DFT results

Ca₃SiO (Imma), C substitutional on O (C_O), 1 of 6 replaced
functional: HSE06
remark: doubtful: the moment doesn't fit the electron count, so bands are partly filled on this k-mesh
calculated electronic gap between occupied and empty levels: 0.000 eV
net spin magnetic moment per cell: 0.773 μB
highest spin moment of any atom: 0.316 μB

YScHg₄ (P1̄)
functional: r2SCAN
remark: doubtful: the cells may differ in a second way, such as a distortion that only some of them made, so their differences needn't come from the stated change
DOS within ~0.4 eV of E_F: 0.614 states/eV per atom

WCo₇Rh (Imm2)
functional: PBEsol+DMFT
maximum PM-phase persistent d-shell moment: 0.576 μB
largest equal-time local magnetic moment of any d shell: 1.575 μB
mass enhancement m*/m: 1.894

ordered Cd₀.₆Hg₀.₄Te (Cm), Sb substitutional on Te (Sb_Te) (site 2 of 5), 1 of 15 replaced
functional: HSE06
calculated largest energy gap near the Fermi level: 0.730 eV
calculated electronic gap between occupied and empty levels: 0.000 eV

Mg₄Au₃Cu (R3̄m), Ga substitutional on Au (Ga_Au) (14-fold site), 1 of 12 replaced
functional: r²SCAN+SOC
remark: doubtful: it includes the strain energy of another functional's geometry
energy of substitution: 0.99 eV

ScZr4Ru5 (P4/mmm), (110) surface, 4.6 Å film
functional: r2SCAN
remark: doubtful
DOS within ~0.2 eV of E_F: 0.750 states/eV per atom

HfRhPdSn (F4̄3m), (110)-oriented surface, 6.9 Å thin film
functional: PBEsol
surface energy per unit area: 1.44 J m-2

Hf₅N₄ (I4/m), (100)-oriented surface, 10.6 Å thin film
functional: r²SCAN+SOC
remark: doubtful: it includes the strain energy of another functional's geometry
surface energy per unit area: 2.27 J m-2

CsTaSBr4 (C2)
functional: SCAN+rVV10
calculated E_g (direct): 2.396 eV

Ca₂Mg₃La (P4/mmm), (110)-oriented surface, 11.0 Å thin film
functional: r²SCAN+SOC
surface energy per unit area: 0.68 J m-2

ordered Na₀.₅Li₀.₅BeP (P3̄m1), (112̄0)-oriented surface, 7.3 Å thin film
functional: PBEsol+D3(BJ)
VBM depth below vacuum: 4.64 eV

Hg2Zn3Se2S2Te (Pm)
functional: revPBE0
remark: doubtful: it includes the strain energy of another functional's geometry
alloy formation enthalpy from the R3m parent compounds Hg₂Zn₃Se₄Te and Hg₂Zn₃S₄Te: 4.155 meV/atom

Mg2Ag2Ga2Se5I (Cc), far pair
functional: vdW-DF3-opt1
calculated largest energy gap near the Fermi level: 0.394 eV
calculated electronic gap between occupied and empty levels: 0.000 eV

ordered GaP₀.₈Sb₀.₂ (I4̄)
functional: r2SCAN
hole effective mass m_h* harmonically averaged over directions: 0.202 m_0

CaPt₃P (I4mm)
functional: r²SCAN+SOC
DOS within ~0.4 eV of E_F: 0.471 states/eV per atom

CsLiCdTe2 (I-4m2)
functional: HSE06
calculated E_gap: 2.38 eV